amorphous InGaZnO4, O atom (neighbours Zn at 2.02 Å (which has 4 O), In at 2.11 Å (5 O), In at 2.12 Å (5 O), In at 2.27 Å (5 O); 2.54 Å from the defect) at an O vacancy (charge +2; the missing O was bonded to 3 In; nearest metals In at 2.1 Å, In at 2.2 Å, In at 2.2 Å, Zn at 3.0 Å and In at 3.2 Å) by LAK ΔSCF on r²SCAN geometries (remark: not checked against measurements; a learned potential made the glass; without the cell's charged background, about 0.2 eV higher per unit of positive charge) => core-level O 1s binding-energy shift (relative to its element's mean in the defect-free film) 0.34 eV